DFT results

At the r²SCAN level, ZrRh2 in P63/mmc shows an interband contribution to ε2 at 3 eV of 20 and an interband contribution to ε2 at 5 eV of 13. At the r²SCAN level, SrCaMg2Au4 in R-3m shows a nearest-neighbour Mg–Au distance of 2.76 Å, a nearest-neighbour Ca–Au distance of 3.02 Å and a nearest-neighbour Sr–Au distance of 3.26 Å. According to r²SCAN, La4Ni3Cu in Pmm2 has a 450 nm reflectance of 54 %, a 550 nm reflectance of 57 %, a 633 nm reflectance of 58 % and a 650 nm reflectance of 58 %. At the r²SCAN level, FeCoPt2 in Pmm2 shows an E_f of -0.25 eV atom⁻¹. According to r²SCAN, Hf4ZnIn2 in Cmmm has a ρλ product along the least favorable axis of 56.7 ×10⁻¹⁶ Ω m². According to r²SCAN, Fe2Rh2Pt5 in Fmmm (remark: metallic, and in good metals electrons carry most of the heat) has a bulk modulus divided by modulus of rigidity of 2.50, a longitudinal acoustic velocity of 4.75 km s⁻¹, a S-wave velocity VS of 2.43 km s⁻¹, an average sound velocity of 2.72 km s⁻¹, a Debye temperature of 333 K and a κL,min of 0.90 W/mK. At the r2SCAN+U+rVV10 level, GaVI4 in P2/m shows a max. atomic-sphere spin moment ms of 2.60 μ_B. According to r2SCAN+rVV10, ScPaTe4 in C2/m has a nearest-neighbour Sc–Te distance of 2.94 Å and a nearest-neighbour Pa–Te distance of 2.96 Å.